DFT (r2SCAN) predicts that Bi₃Rh₂ (P6₃/mmc, #194) has an average partial charge on rhodium by Bader partitioning of -0.55 e and an average partial charge on bismuth by Bader partitioning of 0.37 e.
r²SCAN+rVV10 gives Tl2MnSb2Se6 (C2/m) an average partial charge on thallium by Bader partitioning of 0.55 e, an average partial charge on manganese by Bader partitioning of 1.17 e, an average partial charge on antimony by Bader partitioning of 1.06 e and an average partial charge on selenium by Bader partitioning of -0.73 e.